Q: What does r2SCAN+rVV10 give for a cluster of 3 ruthenium atoms on the (101) face of α-cristobalite SiO2 bearing 4.9 silicon-bound CH3 groups per square nanometer (remark: this method missed its lab check; reactions weren't searched for, so a lower one may exist)?
A: The energy difference E(surface bonds broken) − E(lowest intact form) is -0.55 eV.

Q: What does r2SCAN+rVV10 give for W_6 on clean Si(100)-p(2×2) with buckled dimers (remark: this method missed its lab check; reactions weren't searched for, so a lower one may exist)?
A: The energy difference E(surface bonds broken) − E(lowest intact form) is -0.52 eV.

Q: What does DFT (PBEsol) give for a 2-atom rhodium cluster supported on bare β-Mo2N(001) (remark: the same calculation in r2SCAN+rVV10 missed its lab check; reactions weren't searched for, so a lower one may exist)?
A: The energy difference E(surface bonds broken) − E(lowest intact form) is -1.02 eV.

Task: estimate the r2SCAN+rVV10 result for Pt_3 on TiN(111) whose next N layer is fully replaced by NH (remark: an idealized termination; this method missed its lab check; reactions weren't searched for, so a lower one may exist).
Answer: energy difference E(surface bonds broken) − E(lowest intact form) -1.65 eV

Task: estimate the DFT (PBEsol) result for the clean distorted cubic TaN(100) surface with an adsorbed Mo_6 cluster (remark: a soft, vacancy-free slab, unlike the real crystal; the same calculation in r2SCAN+rVV10 missed its lab check; reactions weren't searched for, so a lower one may exist).
Answer: energy difference E(surface bonds broken) − E(lowest intact form) -0.58 eV